Calculated properties

4H-carborundum, Ba replacing C, 4H polytype, hexagonal (h) C site, charge +2, 2 unpaired electrons, no free-carrier scattering, 1e20 defects/cm³
functional: HSE06 (partly with r2SCAN force constants) + T-matrix and Boltzmann transport
remark: the same calculation in r2SCAN missed its lab check on dopants that give free carriers; the defect's scattering is probably a little low; leaves out scattering by the defect's spin or reorientation; from a small supercell, whose images affect the defect strongly
average inverse relaxation time for phonon-defect scattering at 2 THz: 8.1 ns⁻¹
average inverse relaxation time for phonon-defect scattering at 3 THz: 660 ns⁻¹
average inverse relaxation time for phonon-defect scattering at 4 THz: 38 ns⁻¹
average inverse relaxation time for phonon-defect scattering at 6 THz: 44 ns⁻¹
average inverse relaxation time for phonon-defect scattering at 8 THz: 130 ns⁻¹
average inverse relaxation time for phonon-defect scattering at 12 THz: 190 ns⁻¹

rhombohedral IGZO (R3m), vanadium replacing In, ordered model, charge +1, 1 unpaired electron, no free-carrier scattering, 1e20 defects/cm³
functional: r2SCAN + T-matrix and Boltzmann transport
remark: this method missed its lab check on dopants that give free carriers; the defect's scattering is probably a little low; leaves out scattering by the defect's spin or reorientation; the change in the bonds probably reaches beyond the atoms calculated; the real, disordered material conducts heat much less well
average inverse relaxation time for phonon-defect scattering at 0.5 THz: 0.024 ns⁻¹
average inverse relaxation time for phonon-defect scattering at 1 THz: 0.37 ns⁻¹
average inverse relaxation time for phonon-defect scattering at 1.5 THz: 2.0 ns⁻¹
average inverse relaxation time for phonon-defect scattering at 2 THz: 8.2 ns⁻¹
average inverse relaxation time for phonon-defect scattering at 3 THz: 53 ns⁻¹
average inverse relaxation time for phonon-defect scattering at 4 THz: 49 ns⁻¹